Simulation summary

A free-standing 2D crystal of rhombohedral BN (layer count 4) was studied in r²SCAN (remark: doubtful), where its ionization potential equals 6.11 eV.
Within PBEsol, HgCd₂Mg₂S₅ in #160 (remark: without LO-TO splitting) is found to have a highest zone-center phonon of 367 cm-1.
Within PBEsol, Zn₂HgTe₃ in #156 is found to have a lowest optical phonon at the zone centre (negative if imaginary) of 23.85 cm⁻¹.
Within PBE+D2, SnGe2O6 in C2 (remark: doubtful: it includes the strain energy of another functional's geometry) is found to have a formation energy of -1.50 eV/atom.